orthorhombic Na$_2$O$_2$ (No. 64) by GGA-PBEsol => density 2.51 g/cm³, energy above competing phases 10 meV/atom; vs measured: Na2O2 (hexagonal, P-62m): density 2.55 g/cm³
tetragonal AlGe$_3$O$_{16}$V$_8$ (No. 115) by r²SCAN => density 5.16 g/cm³, energy above competing phases 135 meV/atom, cohesive energy 5.81 eV/atom, states at Fermi level 0.22 per eV per atom
Bi2Pt3Te4 (P-3m1) by r2SCAN+D4 => density 10.92 g/cm³, energy above competing phases 16 meV/atom, states at Fermi level 0.34 per eV per atom
trigonal BiNb$_{15}$Sb$_{10}$Ta$_3$Te$_{31}$ (No. 156) by r2SCAN+rVV10 => density 8.44 g/cm³, energy above competing phases 17 meV/atom, cohesive energy 4.37 eV/atom, states at Fermi level 0.12 per eV per atom
triclinic Ca$_7$F$_{48}$LiMg$_{16}$ (No. 1) by r2SCAN0 => density 2.88 g/cm³, energy above competing phases 60 meV/atom
tetragonal N$_{11}$Ti$_9$ (No. 123) by r²SCAN => density 4.91 g/cm³, energy above competing phases 81 meV/atom, cohesive energy 6.45 eV/atom, states at Fermi level 0.44 per eV per atom
TiCoGe (F-43m) by r²SCAN => density 6.70 g/cm³, energy above competing phases 121 meV/atom, cohesive energy 4.88 eV/atom, states at Fermi level 0.88 per eV per atom
rhombohedral NdO$_{12}$Sb$_5$ (No. 166) by r²SCAN => density 6.27 g/cm³, energy above competing phases -8 meV/atom
Lu8Hf3Se18 (C2) by r2SCAN+D4 => density 7.23 g/cm³, energy above competing phases 39 meV/atom
tetragonal Ag$_6$Pd$_5$Sb (No. 123) by r²SCAN => density 10.93 g/cm³, energy above competing phases 18 meV/atom, cohesive energy 3.53 eV/atom, states at Fermi level 0.26 per eV per atom
vulcanite (CuTe) (No. 59) by vdW-DF-cx => density 7.24 g/cm³, energy above competing phases -3 meV/atom, states at Fermi level 0.37 per eV per atom; vs measured: density 7.09 g/cm³ (orthorhombic, 298 K)
Ni1 Pd1 Tc8 (Amm2) by r²SCAN => density 11.36 g/cm³, energy above competing phases 37 meV/atom, cohesive energy 5.93 eV/atom, states at Fermi level 0.71 per eV per atom
monoclinic C$_5$Nb$_6$ (No. 12) by r²SCAN => density 7.63 g/cm³, energy above competing phases -65 meV/atom, cohesive energy 7.67 eV/atom, states at Fermi level 0.36 per eV per atom
cubic O$_3$PaTl (No. 221) by r2SCAN+rVV10 => density 9.66 g/cm³, energy above competing phases -43 meV/atom, cohesive energy 6.53 eV/atom
orthorhombic FeMn$_2$Os$_5$ (No. 38) by r²SCAN => density 17.33 g/cm³, energy above competing phases 72 meV/atom, cohesive energy 6.40 eV/atom, states at Fermi level 0.64 per eV per atom
orthorhombic CsS$_2$Ti (No. 71), nonmagnetic calculation by r²SCAN => density 3.15 g/cm³, cohesive energy 4.37 eV/atom, states at Fermi level 0.798 per eV per atom